Computed values

crystal & space group & method & D(E) averaged from about 0.4 eV below to about 0.4 eV above E$_F$ [states/eV per atom] & near-E$_F$ spin polarization [%] & largest local magnetic moment (spin contribution) [μ_B] \\
\hline
RuCo$_2$NiAl$_4$ & C2 & HSE & 0.213 & 12.85 & 1.288 \\